Calculations on Se(OH)3⁺ (aq) (trigonal pyramidal, singlet) with ωB97M-V/SMD//B3LYP-D4 with no outer waters yield a minimum selenium–hydroxide Wiberg bond index of 0.89 and a WBI_max(Se–OH) of 0.93.